formula; space group; method; remark; highest-frequency Γ mode without LO–TO splitting [cm^-1]
AuPbBi; F-43m; MACE-MPA-0 (machine-learned potential); without LO-TO splitting; 78